Relaxed structures from a DFT study of interstitial H near the interface of SiO2 on the polar faces of GaN

They can include metastable forms and reference structures, such as a clean host or a free molecule. Learned potentials proposed many of the starting structures, and made any amorphous part.

A periodic cell (Ga158H13N150O146Si66, net moment 1 μB), relaxed in HSE06:
533
Lattice="11.0371 11.4701 0 -11.9201 11.4701 0 0.483 -0.349 25.1699" pbc="T T T"
N -9.176 8.863 0.448
N 2.302 8.862 0.444
N -3.019 7.222 0.51
N -3.465 18.686 0.513
N -6.884 11.131 0.62
N 4.593 11.126 0.615
N -2.095 4.198 0.704
N 3.224 5.744 0.728
N 0.12 6.493 0.729
N -6.067 8.028 0.695
N 5.408 8.023 0.699
N -2.541 15.665 0.711
N 5.807 16.364 0.743
N 2.783 17.216 0.716
N -0.323 17.961 0.728
N -0.77 9.578 0.834
N -5.674 16.36 0.759
N -1.21 21.046 0.834
N -1.165 1.201 0.916
N 1.012 3.48 0.864
N -3.76 10.369 0.859
N 7.72 10.363 0.856
N -10.029 11.943 0.864
N 1.447 11.941 0.854
N -1.609 12.672 0.916
N -4.724 13.408 0.915
N 6.758 13.406 0.901
N 0.566 14.949 0.855
N -7.808 14.202 0.981
N 3.67 14.201 0.965
Ga -7.405 9.364 1.226
Ga 4.071 9.36 1.226
Ga -3.464 5.448 1.262
Ga 1.882 7.075 1.274
Ga -1.223 7.749 1.261
Ga -4.28 8.562 1.332
Ga 7.196 8.557 1.331
Ga -10.45 10.101 1.328
Ga 1.029 10.099 1.323
Ga -3.908 16.914 1.273
Ga 1.44 18.545 1.266
Ga -1.667 19.218 1.257
Ga -2.501 2.446 1.44
Ga 2.766 4.006 1.449
Ga -0.354 4.752 1.371
Ga 4.998 6.213 1.382
Ga -5.163 11.598 1.405
Ga 6.317 11.595 1.391
Ga -8.201 12.366 1.369
Ga 3.276 12.364 1.356
Ga -2.944 13.914 1.45
Ga 2.322 15.476 1.431
Ga -0.799 16.22 1.371
Ga 4.558 17.686 1.368
Ga 0.563 1.715 1.51
Ga -2.024 10.902 1.503
Ga 9.454 10.901 1.498
Ga 0.121 13.183 1.504
Ga -6.04 14.667 1.543
Ga 5.439 14.668 1.519
N -1.225 7.786 3.249
N -7.385 9.33 3.225
N 4.092 9.324 3.224
N 1.457 18.53 3.245
N -1.672 19.256 3.244
N -0.328 4.733 3.326
N -3.415 5.507 3.251
N -6.489 6.268 3.307
N 4.988 6.262 3.322
N 1.901 7.054 3.256
N -4.286 8.548 3.284
N 7.19 8.542 3.282
N -10.456 10.081 3.288
N 1.022 10.077 3.285
N 6.312 11.599 3.347
N -8.239 12.37 3.347
N 3.237 12.366 3.332
N -0.776 16.202 3.326
N -3.861 16.972 3.264
N 0.586 1.687 3.428
N -2.524 2.448 3.39
N 2.771 3.985 3.381
N -2.06 10.854 3.425
N 9.418 10.855 3.42
N -5.165 11.601 3.363
N 0.14 13.154 3.422
N -2.967 13.914 3.399
N 5.431 14.67 3.429
N 2.325 15.457 3.363
N -6.048 14.667 3.455
Ga 0.122 6.532 3.907
Ga -2.969 7.27 3.937
Ga -6.063 8.06 3.921
Ga 5.415 8.056 3.927
Ga -9.128 8.826 3.931
Ga 2.349 8.824 3.934
Ga 2.776 17.252 3.934
Ga -0.321 18.004 3.896
Ga -3.413 18.737 3.938
Ga -1.178 21.019 3.947
Ga -1.188 1.179 4.026
Ga 1.003 3.483 4.004
Ga -2.101 4.25 3.962
Ga -5.159 5.006 3.968
Ga 3.218 5.778 3.956
Ga -0.736 9.55 3.954
Ga -3.839 10.325 3.983
Ga 7.637 10.321 3.97
Ga -6.932 11.089 3.971
Ga 4.546 11.085 3.957
Ga -10.006 11.856 3.974
Ga 1.47 11.854 3.967
Ga -1.631 12.647 4.034
Ga -4.723 13.379 4.03
Ga 6.752 13.379 4.004
Ga -7.832 14.157 4.019
Ga 3.646 14.158 3.988
Ga 0.559 14.95 3.994
Ga -2.547 15.714 3.973
Ga -5.603 16.474 3.991
N 1.006 3.466 5.934
N -2.1 4.248 5.911
N -5.166 5.005 5.912
N 3.234 5.764 5.902
N 0.132 6.526 5.88
N -2.966 7.279 5.899
N 5.43 8.049 5.899
N -6.049 8.057 5.892
N -9.123 8.835 5.892
N 2.354 8.829 5.894
N -0.731 9.562 5.907
N -3.836 10.328 5.94
N 7.64 10.322 5.924
N -6.925 11.095 5.935
N 4.552 11.088 5.917
N -10.016 11.856 5.927
N 1.456 11.853 5.918
N 6.741 13.387 5.938
N 3.647 14.165 5.931
N 0.56 14.933 5.923
N -2.55 15.707 5.924
N -5.611 16.471 5.938
N 2.791 17.244 5.874
N -0.312 18.003 5.863
N -3.411 18.746 5.9
N -1.169 21.031 5.899
N -1.185 1.166 5.97
N -1.63 12.631 5.978
N -4.731 13.388 5.969
N -7.831 14.164 5.971
Ga -0.325 4.735 6.529
Ga 1.912 7.039 6.506
Ga -1.202 7.795 6.539
Ga 9.418 10.822 6.541
Ga 3.218 12.366 6.538
Ga 8.504 13.925 6.531
Ga 5.425 14.69 6.539
Ga 2.323 15.469 6.521
Ga -0.769 16.213 6.509
Ga 4.548 17.742 6.548
Ga 1.467 18.513 6.491
Ga -1.647 19.264 6.532
Ga 0.601 1.675 6.567
Ga 2.759 3.995 6.564
Ga -3.42 5.511 6.583
Ga 4.99 6.271 6.577
Ga -4.285 8.548 6.565
Ga 7.193 8.546 6.569
Ga -7.362 9.317 6.573
Ga 4.117 9.312 6.569
Ga 1.018 10.082 6.574
Ga -2.058 10.825 6.567
Ga -5.158 11.601 6.583
Ga 6.32 11.6 6.559
Ga -8.26 12.363 6.571
Ga 0.153 13.142 6.572
Ga -2.963 13.913 6.573
Ga -6.048 14.685 6.576
Ga -3.862 16.98 6.595
Ga 0.577 21.555 6.572
N 1.937 7.039 8.434
N 2.307 15.487 8.448
N -0.775 16.206 8.439
N 1.489 18.519 8.418
N 0.617 1.665 8.524
N 2.733 4.002 8.505
N -0.327 4.712 8.473
N -3.438 5.504 8.546
N 5 6.263 8.54
N -1.207 7.798 8.495
N -4.276 8.547 8.528
N 7.205 8.551 8.535
N 4.135 9.31 8.544
N 1.018 10.085 8.547
N -2.042 10.807 8.524
N 9.437 10.812 8.488
N -5.147 11.606 8.543
N 6.333 11.606 8.513
N -8.263 12.363 8.527
N 3.218 12.371 8.48
N 0.169 13.138 8.526
N -2.964 13.898 8.513
N 8.49 13.922 8.457
N -6.052 14.686 8.528
N 5.418 14.698 8.483
N 4.557 17.734 8.503
N -1.658 19.271 8.485
N 0.576 21.563 8.547
N -7.348 9.32 8.551
N -3.88 16.975 8.558
Ga 0.167 6.517 8.998
Ga 9.834 12.642 9.007
Ga 3.621 14.199 9.033
Ga -0.28 17.998 8.993
Ga -2.098 4.217 9.119
Ga 2.34 8.793 9.133
Ga -6.916 11.129 9.149
Ga 4.556 11.132 9.108
Ga -1.617 12.616 9.104
Ga 6.731 13.417 9.116
Ga -7.854 14.193 9.075
Ga 0.559 14.962 9.115
Ga -2.526 15.694 9.117
Ga 2.784 17.244 9.143
Ga 1.891 20.265 9.13
Ga 0.986 3.457 9.185
Ga 3.224 5.768 9.178
Ga -2.958 7.275 9.185
Ga -6.02 8.011 9.174
Ga 5.469 8.02 9.201
Ga -0.725 9.543 9.22
Ga -3.809 10.325 9.172
Ga 7.679 10.338 9.159
Ga -10.006 11.861 9.23
Ga 1.487 11.864 9.207
Ga -4.73 13.405 9.168
Ga 5.828 16.451 9.224
Ga -3.402 18.749 9.201
Ga -1.174 21.015 9.197
Ga -5.642 16.45 9.252
N 0.229 6.516 10.864
N 9.801 12.655 10.883
N 3.563 14.232 10.914
N -0.221 18.017 10.862
N -1.603 12.588 11.017
N -7.908 14.218 10.959
N -2.533 15.682 11.043
N -2.112 4.202 11.056
N 3.237 5.76 11.101
N 2.383 8.797 11.082
N -3.769 10.325 11.119
N 7.746 10.366 11.107
N 4.553 11.148 11.087
N -4.75 13.402 11.131
N 6.692 13.427 11.063
N 0.514 14.993 11.062
N 2.801 17.256 11.059
N 1.926 20.277 11.079
N 0.909 3.426 11.208
N -2.959 7.257 11.164
N -6.016 8.022 11.172
N 5.49 8.045 11.22
N -6.917 11.137 11.159
N 1.533 11.873 11.216
N 5.78 16.425 11.239
N -3.406 18.735 11.187
N -1.137 20.962 11.228
N -0.69 9.488 11.274
N -9.983 11.87 11.294
N -5.686 16.417 11.27
Ga -7.353 9.318 11.441
Ga 4.139 9.342 11.451
Ga -0.368 4.838 11.598
Ga 8.486 13.883 11.647
Ga -0.788 16.323 11.585
Ga 0.44 1.572 11.695
Ga -1.12 7.588 11.667
Ga -2.005 10.847 11.723
Ga 9.539 10.912 11.665
Ga 6.365 11.631 11.681
Ga -8.166 12.51 11.749
Ga 3.321 12.521 11.703
Ga 0.15 13.19 11.657
Ga -2.936 13.896 11.663
Ga -6.174 14.576 11.735
Ga 5.283 14.588 11.704
Ga 2.293 15.494 11.735
Ga -1.57 19.076 11.664
Ga 2.73 3.993 11.786
Ga -3.454 5.436 11.755
Ga 1.902 6.999 11.775
Ga -4.25 8.564 11.827
Ga -5.099 11.608 11.77
Ga -3.873 16.904 11.78
Ga 1.462 18.468 11.761
Ga 7.272 8.621 11.881
Ga 1.118 10.055 11.885
Ga 4.466 17.729 11.947
Ga 0.639 21.495 11.907
Ga 4.92 6.265 11.963
O -0.854 6.034 13.053
O -1.265 17.477 13.074
O 10.509 11.802 13.174
O -7.032 13.481 13.216
O 4.425 13.539 13.187
H 2.744 3.921 13.315
H 1.669 6.931 13.285
H 2.285 15.429 13.263
H 1.27 18.377 13.276
O 6.2 11.34 13.424
O -0.068 13.175 13.447
O 8.509 13.475 13.412
O -2.742 13.672 13.443
O -3.295 5.285 13.543
O -5.041 11.354 13.546
O -4.378 8.75 13.642
O 1.438 9.787 13.646
O -3.693 16.714 13.564
O 7.372 8.964 13.67
O -1.788 11.23 13.693
O 0.906 21.13 13.655
O 4.754 6.4 13.787
O 4.3 17.845 13.773
Si -1.504 12.891 14.079
Si -1.886 5.574 14.237
Si 9.375 12.405 14.237
H -2.457 10.78 14.281
Si -2.295 17.044 14.271
Si 7.054 10.385 14.386
Si -4.595 10.118 14.476
O 8.484 11.135 14.729
Si -6.985 13.864 14.819
Si 4.465 13.906 14.793
O -8.325 8.096 14.927
O 3.079 8.061 14.925
Si -9.205 9.453 14.936
Si 2.338 9.497 14.936
O -8.136 10.693 14.95
O -5.874 15.06 14.899
O 5.577 15.103 14.9
O -1.348 4.266 14.991
O 3.525 10.611 14.96
Si 3.881 6.673 15.118
O -1.763 15.806 15.138
Si 3.451 18.136 15.115
O 2.792 5.464 15.315
O -1.898 6.838 15.253
O -8.431 14.368 15.331
O 3.014 14.406 15.295
O 2.318 16.969 15.315
O -2.362 18.337 15.251
O -0.91 1.681 15.455
O 0.962 3.486 15.688
O -5.68 10.067 15.684
O 6.084 10.272 15.692
O -6.557 12.611 15.737
O 4.915 12.673 15.721
O -1.419 13.22 15.656
Si -0.605 3.198 15.941
Si 2.471 4.006 15.931
O 0.513 15.019 15.907
O -4.12 5.805 16.029
Si -6.936 11.054 15.982
Si 4.707 11.083 15.966
Si 2.042 15.513 15.965
O -4.612 17.317 16.002
Si -1.053 14.747 16.123
Si -5.177 15.787 16.172
Si 6.313 15.756 16.186
O 1.47 9.599 16.283
O 0.996 20.962 16.301
Si -2.987 6.915 16.433
Si -3.457 18.405 16.425
O -6.728 6.738 16.537
O 4.727 6.791 16.537
O -3.351 8.488 16.663
O 8.128 8.504 16.684
O 7.442 14.734 16.711
O -1.045 9.842 16.821
O -4.044 14.804 16.75
O -1.486 21.329 16.884
O -6.343 15.924 17.293
O 5.191 15.899 17.346
O -1.15 3.322 17.478
O 2.6 4.095 17.517
Si -2.512 9.626 17.48
Si 0.432 9.593 17.488
Si 8.957 9.634 17.51
O -7.421 10.811 17.497
O 4.224 10.809 17.484
O 2.333 15.613 17.527
Si -0.016 21.034 17.525
O -3.423 10.956 17.636
O -1.629 14.869 17.643
O 8.054 10.96 17.703
Si 5.218 5.941 17.849
O -2.876 17.886 17.847
O -2.368 6.453 17.852
Si 4.819 17.394 17.868
Si -2.679 3.18 18.053
Si -3.183 14.689 18.122
O 0.49 8.169 18.28
O 0.02 19.618 18.329
O -10.608 10.772 18.529
O 0.818 10.8 18.514
O -4.874 6.44 18.668
O 6.542 6.447 18.682
O -3.454 13.275 18.834
O 8.106 13.276 18.845
Si 2.704 4.854 18.918
O 4.017 5.807 18.916
Si 2.333 16.342 18.944
Si -3.351 5.961 19.049
O -2.136 9.201 18.997
O 9.312 9.179 19.027
Si -7.124 11.276 19.019
Si 4.403 11.296 19.016
Si -3.979 11.759 18.956
Si 7.529 11.779 19.014
O 3.648 17.3 18.977
O -3.136 4.353 19.084
O -5.565 11.666 19.079
Si -3.853 17.445 19.067
O 1.413 5.795 19.181
O 5.941 11.75 19.171
O -3.678 15.833 19.165
O 1.021 17.26 19.179
O -7.95 12.64 19.305
O 3.511 12.628 19.262
Si 0.96 7.299 19.569
Si 0.516 18.739 19.597
O 2.847 3.65 19.967
O -7.518 10.041 20.012
O 3.98 10.056 19.996
O 2.425 15.118 19.974
Si -10.767 11.313 20.057
Si 0.699 11.322 20.051
O 2.248 8.031 20.207
O 1.62 1.375 20.29
Si -2.094 10.108 20.346
O -3.39 11.061 20.299
O 1.178 12.851 20.285
Si -8.833 13.567 20.306
Si 2.654 13.557 20.285
O 1.785 19.489 20.252
O -2.887 6.613 20.441
Si 9.394 10.096 20.366
O 8.108 11.067 20.357
O -3.366 18.122 20.441
O -0.839 11.113 20.483
O 10.648 11.106 20.461
O -0.27 7.156 20.635
O -0.721 18.551 20.649
Si -8.662 9.354 20.945
Si 2.831 9.362 20.918
O 1.618 10.425 21.022
O -9.864 10.428 21.055
Si -1.732 7.37 21.284
Si -2.178 18.825 21.288
O -2.044 8.952 21.457
O -2.432 20.415 21.48
O 3.499 13.639 21.657
O -8 13.665 21.684
O -6.572 11.529 22.346
O 4.908 11.513 22.349
O 3.219 8.918 22.439
O -8.259 8.924 22.463
O -1.839 6.771 22.81
Si 4.38 12.949 22.802
Si -7.105 12.96 22.812
O -2.296 18.218 22.809
O -5.764 8.976 23.424
O 5.712 8.965 23.425
O 4.934 4.511 23.505
O -0.425 4.616 23.545
O 1.128 7.649 23.526
O 4.492 15.978 23.492
O 0.68 19.123 23.535
O -1.682 2.243 23.622
O -3.113 4.418 23.64
O 2.334 5.043 23.577
O -5.898 13.731 23.576
O -2.129 13.713 23.625
O 5.584 13.728 23.563
O -0.865 16.08 23.554
O 1.895 16.524 23.563
O -4.507 6.58 23.66
O 6.962 6.571 23.667
O 0.678 12.651 23.746
O -3.558 15.89 23.653
O 1.124 1.186 23.754
O 4.26 6.93 23.822
O 8.311 8.64 23.838
O -3.17 8.651 23.842
Si 2.3 8.699 23.778
Ga -5.878 10.717 23.789
O -1.573 10.659 23.845
Ga 5.602 10.706 23.791
O 9.907 10.657 23.846
O -4.133 11.234 23.826
O 7.346 11.224 23.823
O 3.831 18.401 23.817
Si 1.85 20.172 23.794
Ga 0.773 5.901 23.939
Si -2.955 7.067 23.942
O -9.822 10.205 23.89
O 1.668 10.203 23.875
Ga 0.33 17.37 23.937
Si -3.404 18.524 23.944
Si -1.683 3.78 24.05
O -8.221 12.508 23.966
O 3.253 12.514 23.953
Ga -5.318 15.484 23.976
Ga 6.162 15.484 23.959
Ga -0.622 0.897 24.112
Si 3.78 5.395 24.102
Si -5.744 7.574 24.096
Si 5.727 7.566 24.102
Ga -1.066 12.369 24.112
Si -2.128 15.249 24.058
Si 3.342 16.869 24.09
Si -3.038 10.18 24.263
Si 8.444 10.17 24.259
Si -9.604 11.751 24.278
Si 1.875 11.75 24.267
H 1.508 3.075 25.012
H -0.344 9.35 24.99
H 7.218 13.019 25.047
H 1.055 14.543 25.004
H -0.78 20.82 24.99
H -4.27 13.023 25.061
H -7.24 13.869 25.137
H 4.232 13.866 25.121
